First-principles data

Q: What does HISS give for the Ir-In compound Ir7In in No. 225?
A: The DOS within ~0.4 eV of EF is 0.491 states/eV per atom.